Within DFT-r2SCAN, CuAu12Al6 [R-3] is found to have an interband ε2 (3 eV) of 8.7 and an interband ε2 (5 eV) of 5.1.

Within DFT-r2SCAN, SnMg$_2$LaGe [No. 107] is found to have a resistivity times mean free path along worst axis of 25.3 ×10⁻¹⁶ Ω m².

ScOCl [Pmmn] was studied in r²SCAN+rVV10, where its bulk modulus equals 40 GPa.

Within r²SCAN+U+rVV10, VO(HPO$_4$)·2H$_2$O [No. 14] is found to have a mean electron effective mass of 3.90 electron masses.

Ca(SCN)$_2$·4H$_2$O [No. 154] was studied in r²SCAN+rVV10, where its electron mass (in the ab plane) equals 0.99 m_e and its electron mass (along c) equals 0.61 m_e.

Within DFT-r2SCAN, Y2ZnIn3 [Fmmm] is found to have a mean Bader basin volume (Y) of 18.0 Å³, a mean Bader basin volume (Zn) of 21.3 Å³ and a mean Bader basin volume (In) of 28.6 Å³.

Within r²SCAN+rVV10, Bi$_2$Sr$_2$Ba$_2$S [No. 139] is found to have a distance to the next valence band of 0.03 eV.

Pd$_2$Fe$_2$Zr$_2$HfAs$_4$ [No. 6] was studied in DFT-HSE06, where its calculated band gap equals 0.00 eV.

KNH$_2$SeO$_3$ [No. 14] was studied in r²SCAN+rVV10 shifted to the HSE06 gap, where its refractive index at long wavelengths equals 1.63, its electronic permittivity equals 2.66, its refractive index at 589 nm equals 1.65, its birefringence at long wavelengths equals 0.047, its birefringence at 589 nm equals 0.049 and its Abbe number equals 56.

CoC$_2$O$_4$·2H$_2$O [No. 15] was studied in DFT-HSE06, where its calculated band gap equals 4.07 eV.

ZnPd$_6$V [No. 123] was studied in DFT-r2SCAN, where its field gradient Vzz (V) equals 1.89 ×10²¹ V/m², its field gradient's asymmetry (V) equals 0.00, its quadrupole coupling size (V) equals 2.38 MHz, its highest NQR line (V) equals 0.509 MHz, its field gradient Vzz (Zn) equals 0.69 ×10²¹ V/m² and its field gradient's asymmetry (Zn) equals 0.00.

Within r²SCAN+rVV10, AgCsBr$_2$ [No. 63] is found to have a mean electron effective mass of 0.34 electron masses.

V12Sn3Si [Pmmm] was studied in DFT-r2SCAN, where its states at the Fermi level per eV per atom of its element (V 3d) equals 1.03, its states at the Fermi level per eV per atom of its element (Sn 5s) equals 0.010, its states at the Fermi level per eV per atom of its element (Sn 5p) equals 0.13 and its states at the Fermi level per eV per atom of its element (Si 3p) equals 0.11.

Pu$_3$ScK$_4$O$_{12}$ [No. 87] was studied in r²SCAN+U, where its other spins edge below the valence band top equals 0.08 eV and its other spins edge above the conduction band bottom equals 0.44 eV.

Within DFT-r2SCAN, ZnCu$_2$Zr [No. 194] is found to have a states at the Fermi level of 0.52 per eV per atom.

Within DFT-r2SCAN, RhLi [No. 187] is found to have an interband ε2 (3 eV) of 19 and an interband ε2 (5 eV) of 4.6.